DFT results

crystal & symmetry & case & experiment & functional & remark & result \\
\hline
(10$\bar{1}$0)-oriented AgNi surface & R$\bar{3}$m, No. 166 & 3.9 Å thick layer & - & DFT (PBEsol) & - & workfunction 4.89 eV \\
RbSrCO3F & P-6m2 & (11-20) surface, 10.5 Å film & - & r2SCAN meta-GGA & - & γ$_{surf}$ 0.51 J/m² \\
SnPbNF & Pmm2, No. 25 & 2D slab, 2-layer slab & - & DFT-LDA & doubtful & workfunction 5.20 eV \\
Ga$_2$TeSe & P3m1, No. 156 & - & - & r2SCAN meta-GGA & - & electron effective mass 0.12 mₑ \\
(010)-oriented NiIrSi$_2$ surface & Pmc2$_1$, No. 26 & 17.9 Å thick layer & - & r2SCAN meta-GGA & - & DOS near E$_F$ (about ±0.2 eV) 0.301 states/eV per atom \\
InBiI₂Br₄ & P1, #1 & two-dimensional (2D) nanosheet, 3-layer-thick film & - & rVV10 & - & computed E$_{gap}$ 1.90 eV \\
monoclinic GaAlO3 & C2/m & (001) surface, 11.1 Å film & - & DFT (PBEsol) & - & ⟨d$_{NN}$⟩ 1.790 Å; z$_{max}$ − z$_{min}$ of the slab's atomic positions 10.12 Å; closest atom–atom distance 1.740 Å \\
ReVSi₄ & C2/m, #12 & (100) face, t_film = 11.5 Å & - & DFT (PBE) & - & DOS near E$_F$ (about ±0.2 eV) 0.522 states/eV per atom \\
Pb₃SSeTe & P3m1, #156 & (112̄0) face, t_film = 8.7 Å & - & HSE06@PBE & - & ionization potential 5.09 eV \\
Hf3WAl2C2 & P3m1 & neutral W interstitial, 32-atom cell & - & DFT-LDA & - & DOS near E$_F$ (about ±0.4 eV) 0.424 states/eV per atom \\
(101)-oriented SnSi$_2$ surface & I4$_1$/amd, No. 141 & H-capped slab of thickness 4.0 Å & - & DFT (PBE) & - & electron affinity (EA) 3.53 eV \\
cubic BAs & F-43m & neutral Li interstitial, 54-atom cell, B-rich & - & PBE+D3 & doubtful: it includes the strain energy of another functional's geometry & E$_{form}$ 1.36 eV \\
(0001)-oriented SnCu$_3$ surface & P6$_3$/mmc, No. 194 & 8.5 Å thick layer & - & MACE-MPA-0 (machine-learned potential) & - & γ$_{surf}$ 0.84 J/m² \\
(110)-oriented zinc-blende InP surface & F$\bar{4}$3m, No. 216 & 10.4 Å thick layer & bulk InP (zincblende, F-43m): band gap 1.34 eV (300 K, direct) & HSEsol & - & computed E$_{gap}$ 1.59 eV \\
wurtzite AlP & P63mc & (10-10) surface, 10.1 Å film & - & HSE06 hybrid DFT & - & electron affinity (EA) 3.60 eV \\
TiGeSi & C2/c & - & - & SevenNet-l3i5 (machine-learned potential) & - & average volume per atom 15.1 Å3/atom \\
double perovskite OsNaBa$_2$O$_6$ & - & V$_{\mathrm{O}}^{0}$ center, relative to the pure elements, supercell of 30 atoms & - & WC & doubtful: it includes the strain energy of another functional's geometry & E$_{form}$ 3.32 eV \\
L12 Ni3Pt & Pm-3m & (111) surface, 4.2 Å film & - & DFT (PBEsol) & - & DOS near E$_F$ (about ±0.2 eV) 1.747 states/eV per atom; spin polarization P close to the Fermi level -77.93 %; highest spin magnetic moment among all atomic sites 0.753 μB \\
MgSiO$_3$ & C2/m, No. 12 & - & MgSiO3 (enstatite, Pbca): band gap 8.8 eV (300 K, normal-incidence specular reflectance) & DFT-LDA & - & computed E$_{gap}$ 4.26 eV \\
(001)-oriented NaCl-type AlAs surface & - & 7.9 Å thick layer & - & DFT (PBEsol) & - & workfunction 4.85 eV \\
SiGe & C2/m & Sb substituting for Ge (site 3 of 3), 8.33% Sb & - & r2SCAN meta-GGA & - & lattice parameter along the a axis 17.19 Å; lattice parameter b 3.945 Å; unit cell dimension c 7.887 Å; avg. dopant–NN distance (4 neighbors) 2.596 Å; change in average atomic volume 1.889 % \\
(100)-oriented FeB-type TiSi surface & - & 6.5 Å thick layer & - & PET-MAD-S 1.6 (machine-learned potential) & - & γ$_{surf}$ 2.68 J/m² \\
anatase HfO$_2$ & - & - & HfO2 (monoclinic, P21/c): formation enthalpy -1144.7 kJ/mol (298 K) & SevenNet-0 (machine-learned potential) & - & formation energy from the elements -3.59 eV per atom \\
Ge$_3$N$_4$ & I$\bar{4}$3d, No. 220 & Sb$_{\mathrm{Ge}}$ center, site fraction 1/12 & - & DFT (PBEsol) & doubtful & total magnetic moment per cell 0.478 μB; highest spin magnetic moment among all atomic sites 0.053 μB \\